First-principles data

dielectric-dependent PBE0 gives amorphous SiO1.71N0.19 on a monolayer WS2 substrate (remark: a learned potential made the glass; this method failed its lab check) a calculated insulator band gap of 8.546 eV.

r2SCAN+rVV10 gives I4/mmm In(101) on I41/amd ScPO4(100) a smallest cross-interface atomic separation of 2.51 Å and an interfacial dipole of -0.09 eV.

r2SCAN+rVV10 with HSE06 band edges predicts that the LaBO3(011)/ZrSiO4(110) interface has a VBM of LaBO3 relative to ZrSiO4 of 1.36 eV and a CBM of LaBO3 relative to ZrSiO4 of 1.61 eV.

r2SCAN+rVV10 predicts that TaN(10-10) [P-62m] on CaAl4O7(100) has a smallest cross-interface atomic separation of 1.98 Å and an interfacial dipole of 1.58 eV.